Calculated properties

r²SCAN+rVV10 gives RbPaH2Cl8 (P-1, #2) an atomic volume of 25.9 Å^3/atom.